Gd3SnO (space group Pm-3m) | HSE06 | computed band gap 0.0 eV
TiMoSi (space group Pnma) | r²SCAN | shear modulus 108 GPa | Young's modulus 274 GPa
MgCa₂O₃ (space group P3̄m1) | r²SCAN+U ΔSCF, scaled to measurement | estimated energy of Ce³⁺'s lowest 4f-5d absorption 2.41 eV
Zn₃IrBa (space group Imma), (101) surface | r²SCAN+rVV10 | surface energy 1.1 J/m2
Ir₂MgP₂ (space group P3₂21) | HSE06 | computed least direct gap 0.57 eV | computed band gap with spin-orbit coupling 0.15 eV
Hf₃C₂Sb (space group P6₃/mmc) | r²SCAN | shear modulus 91 GPa | Young's modulus 233 GPa
Bi₂Pd₂Li (space group P6̄m2) | r²SCAN | volume 20 Å³/atom
Y4Sn2C (space group I4/mmm) | r²SCAN | volume 26 Å³/atom